DFT results

Q: What does PBEsol give for Y4AsC2Se [P2/m] (remark: without LO-TO splitting)?
A: The top zone-centre optical mode is 460 cm^-1.

Q: What does SevenNet-l3i5+D3(BJ) (machine-learned potential) give for Bi₄As₂O₃ [P3̄m1]?
A: The elastic tensor component C44 is 6.36 GPa and the Poisson's ratio ν_H in the Hill approximation is 0.466.

Q: What does PBEsol give for CaCuBi [P4/nmm]?
A: The density of electronic states g(E) within roughly 0.2 eV on either side of the Fermi level is 0.153 states/eV per atom, the Hill-averaged shear modulus G_H is 23.98 GPa, the E_VRH is 62.04 GPa, the elastic tensor component C11 is 91.19 GPa, the elastic tensor component C12 is 21.04 GPa and the elastic tensor component C13 is 36.08 GPa.

Task: estimate the DSH result for C6H12N2PdS4 [P-1] (-3% biaxial strain in the (100) plane).
Answer: calculated bandgap energy 4.84 eV